Al₂AsP in P4̄m2, no. 115, negative charge carriers (e⁻)
functional: HSE06+SOC
peak relaxation-time-normalized power factor at 300 K with S at least 100 μV K⁻¹ in absolute value: 2.3 ×10¹⁰ W/(m K² s)
peak relaxation-time-normalized power factor at 600 K with S at least 100 μV K⁻¹ in absolute value: 11 ×10¹⁰ W/(m K² s)
peak relaxation-time-normalized power factor at 900 K with S at least 100 μV K⁻¹ in absolute value: 27 ×10¹⁰ W/(m K² s)

SrMgSn in Pnma, no. 62, negative charge carriers (e⁻)
functional: HSE06+SOC
peak relaxation-time-normalized power factor at 300 K with S at least 100 μV K⁻¹ in absolute value: 11 ×10¹⁰ W/(m K² s)

LiSbS₂ in C2/c, no. 15, negative charge carriers (e⁻)
functional: r2SCAN+SOC
remark: The undoped crystal's own electrons and holes change the coefficient by 10 μV/K or more up to 10¹⁸ per cm³ at 600 K and up to 10¹⁹ at 900 K, and the second set's often at heavier doping and lower temperature too. Those values hang on the gap, and on giving electrons and holes the same relaxation time. r2SCAN usually makes a gap too narrow. HSE06 gives these bands a gap of 0.92 eV
maximum PF/τ at 300 K: 20 ×10¹⁰ W/(m K² s)
maximum PF/τ at 600 K: 55 ×10¹⁰ W/(m K² s)
maximum PF/τ at 900 K: 94 ×10¹⁰ W/(m K² s)

rhombohedral BiI3 in R-3, holes
functional: HSE06+SOC
maximum PF/τ at 300 K: 15 ×10¹⁰ W/(m K² s)
maximum PF/τ at 600 K: 18 ×10¹⁰ W/(m K² s)
maximum PF/τ at 900 K: 19 ×10¹⁰ W/(m K² s)